DFT results

1. low-density a-InGaZnO4 model with ρ = 5.53 g·cm⁻³, O atom (bonded to 1 In, 2 Ga and 1 Zn at 1.85 to 2.28 Å), defect-free, quenched sample 3: r²SCAN (remark: such values missed their lab check; a learned potential made the glass) ¹⁷O C_Q -2.18 MHz, electric field gradient asymmetry parameter 0.66